Simulation summary

With MS-PBEl, we obtain for NbCr2 (space group #141) a density of states within about 0.4 eV of the Fermi level of 1.033 states/eV per atom. With PBEsol, we obtain for Ba4ZnBi5 (space group C2/m) a density of states within about 0.4 eV of the Fermi level of 0.457 states/eV per atom, a shear modulus (Hill average) of 13.96 GPa, a Young's modulus (Hill average) of 36.83 GPa, a highest zone-centre vibration of the computed cell of 153.1 cm⁻¹, a Poisson's ratio (Hill average) of 0.319 and a longitudinal speed of sound in a polycrystal of 2.627 km/s. With r2SCAN, we obtain for ordered WSi0.75Ge1.25 (space group #44) (at 10 GPa) a density of states within about 0.4 eV of the Fermi level of 0.154 states/eV per atom. Calculations on ordered Zr0.5Ti0.5N (space group #12) with r2SCAN-L yield a density of states within about 0.4 eV of the Fermi level of 0.456 states/eV per atom. Calculations on zinc-blende gallium bismuthide with WC yield a density of states within about 0.4 eV of the Fermi level of 0.115 states/eV per atom. With r2SCAN, we obtain for V6Mo3MnCr2 (space group #65) (-1.2% uniaxial strain along [010]) a density of states within about 0.4 eV of the Fermi level of 0.754 states/eV per atom, an energy relative to the unstrained cell of 0.747 meV/atom and a uniaxial stress, positive in tension of -1.698 GPa. With r2SCAN, we obtain for AlB2-type zirconium diboride a density of states within about 0.4 eV of the Fermi level of 0.092 states/eV per atom. With HSE06, we obtain for Sc3SeS2 (space group #63) a density of states within about 0.4 eV of the Fermi level of 0.429 states/eV per atom, a highest zone-centre vibration of the computed cell of 307.5 cm⁻¹ and an energy of mixing from ScS and ScSe in the P63/mmc structure of 10.18 meV/atom. Calculations on NaLi2Se3S6 (space group #44) with r2SCAN yield a density of states within about 0.4 eV of the Fermi level of 0.187 states/eV per atom and a highest zone-centre vibration of the computed cell of 442.8 cm⁻¹. Calculations on W6PbGe2P3 (space group #35) with OFR2 yield a density of states within about 0.4 eV of the Fermi level of 0.457 states/eV per atom. With r2SCAN, we obtain for CaY2Pt2Au (space group #107) a density of states within about 0.4 eV of the Fermi level of 0.530 states/eV per atom. With r2SCAN, we obtain for Pd3Te2 (space group #155) a density of states within about 0.4 eV of the Fermi level of 0.353 states/eV per atom. Calculations on Ti2NbAl9 (space group #164) with LDA yield a density of states within about 0.4 eV of the Fermi level of 0.553 states/eV per atom and an energy of mixing from TiAl3 and NbAl3 in the Pm-3m structure of 0.076 meV/atom. Calculations on Pt4Ni3PdSi4 (space group #121) with r2SCAN yield a density of states within about 0.4 eV of the Fermi level of 0.160 states/eV per atom, a highest zone-centre vibration of the computed cell of 457.7 cm⁻¹ and an energy of mixing from PtNiSi and PtPdSi in the P4/nmm structure of 13.94 meV/atom. With PBEsol, we obtain for PdAlSn (space group #216) a density of states within about 0.4 eV of the Fermi level of 0.324 states/eV per atom, a highest zone-centre vibration of the computed cell of 235.9 cm⁻¹ and an energy of mixing from PdAl2 and PdSn2 in the Fm-3m structure of 0.614 meV/atom. Calculations on ScMnPb (space group #194) with PBEsol+SOC yield a density of states within about 0.4 eV of the Fermi level of 0.878 states/eV per atom, a largest spin moment on one atom of 3.043 μB, a largest orbital moment on one atom, in size of 0.046 μB and an energy of mixing from Sc2Pb and Mn2Pb in the P63/mmc structure of -134.8 meV/atom.